decomposition of adsorbed cyclo[CH(SiCl₃)CHCHCHCH] to adsorbed cyclo[CH(SiCl₂)CHCHCHCH] and adsorbed Cl on Si-terminated PtSi(011) (cell axes b < a < c) | harmonic transition-state theory on optB88-vdW//rev-vdW-DF2 (remark: the same calculation in rev-vdW-DF2 missed its lab check on barriers) | log10 of the forward rate constant in s⁻¹ at 200 °C: 1.7 | log10 of the forward rate constant in s⁻¹ at 300 °C: 3.7 | log10 of the forward rate constant in s⁻¹ at 400 °C: 5.1 | common logarithm of the rate constant of the back reaction in s⁻¹ per site, at 300 °C and unit coverages: -4.5 | log10 of the reactive uptake coefficient per gas-surface collision at T = 300 °C: 0.0
reaction Al(hfac)Cl* → Al(hfac)* + Cl* on Al-terminated θ-CuAl2(001), hfac: hexafluoroacetylacetonate | harmonic transition-state theory on RPBE//rev-vdW-DF2 | log10 of the forward rate constant in s⁻¹ at 200 °C: 5.1 | log10 of the forward rate constant in s⁻¹ at 300 °C: 6.7 | log10 of the forward rate constant in s⁻¹ at 400 °C: 7.8 | common logarithm of the rate constant of the back reaction in s⁻¹ per site, at 300 °C and unit coverages: 13.1
loss of one F atom from adsorbed AlF₂ to the Mo(110) surface, leaving AlF* and F* | harmonic transition-state theory on optB88-vdW//rev-vdW-DF2 (remark: the same calculation in rev-vdW-DF2 missed its lab check on barriers) | log10 of the forward rate constant in s⁻¹ at 200 °C: 7.5 | log10 of the forward rate constant in s⁻¹ at 300 °C: 8.4 | log10 of the forward rate constant in s⁻¹ at 400 °C: 9.0 | common logarithm of the rate constant of the back reaction in s⁻¹ per site, at 300 °C and unit coverages: 9.9
the reaction SiFCH3* → CH3* + SiF* on Ni/Si-terminated NiSi(111) | harmonic transition-state theory on r2SCAN+rVV10//rev-vdW-DF2 (remark: the same calculation in rev-vdW-DF2 missed its lab check on barriers) | log10 of the forward rate constant in s⁻¹ at 200 °C: 3.6 | log10 of the forward rate constant in s⁻¹ at 300 °C: 5.1 | log10 of the forward rate constant in s⁻¹ at 400 °C: 6.1 | common logarithm of the rate constant of the back reaction in s⁻¹ per site, at 300 °C and unit coverages: -2.9
reaction MoH2(cyclo[CCHCHCHCH])(Cp)* → MoH2(Cp)* + cyclo[CCHCHCHCH]* on Si-terminated tetragonal MoSi2(112) | harmonic transition-state theory on RPBE//rev-vdW-DF2 (remark: the barrier may be far too high, as the path may not begin at the reactant's lowest pose; an earlier saddle may be higher; no saddle, and the path may rise further) | log10 of the forward rate constant in s⁻¹ at 200 °C: 4.6 | log10 of the forward rate constant in s⁻¹ at 300 °C: 6.3 | log10 of the forward rate constant in s⁻¹ at 400 °C: 7.4 | common logarithm of the rate constant of the back reaction in s⁻¹ per site, at 300 °C and unit coverages: 2.0
CH₃N(CH₂)CH₃* → CH₃N(CH₂)CH₂* + H* on the Al-terminated RuAl(100) surface | harmonic transition-state theory on optB88-vdW//rev-vdW-DF2 (remark: the same calculation in rev-vdW-DF2 missed its lab check on barriers) | log10 of the forward rate constant in s⁻¹ at 200 °C: -1.3 | log10 of the forward rate constant in s⁻¹ at 300 °C: 1.1 | log10 of the forward rate constant in s⁻¹ at 400 °C: 2.8 | common logarithm of the rate constant of the back reaction in s⁻¹ per site, at 300 °C and unit coverages: 0.7
surface reaction TiBr₄* + AlH₂* → AlH₂Br* + TiBr₃* on the Al-terminated γ-TiAl(110) surface | harmonic transition-state theory on rev-vdW-DF2 (remark: this method missed its lab check on barriers) | base-10 logarithm of the per-site forward rate constant in s⁻¹ at 200 °C and unit coverages: 9.8 | base-10 logarithm of the per-site forward rate constant in s⁻¹ at 300 °C and unit coverages: 10.3 | base-10 logarithm of the per-site forward rate constant in s⁻¹ at 400 °C and unit coverages: 10.7
loss of one H atom from adsorbed CH₃C(CH₂)CH₃ to the Ru(101̄5) surface, leaving CH₃C(CH)CH₃* and H* | harmonic transition-state theory on rev-vdW-DF2 (remark: this method missed its lab check on barriers) | log10 of the forward rate constant in s⁻¹ at 200 °C: 8.0 | log10 of the forward rate constant in s⁻¹ at 300 °C: 8.8 | log10 of the forward rate constant in s⁻¹ at 400 °C: 9.4 | common logarithm of the rate constant of the back reaction in s⁻¹ per site, at 300 °C and unit coverages: 7.0 | log10 of the reactive uptake coefficient per gas-surface collision at T = 300 °C: 0.0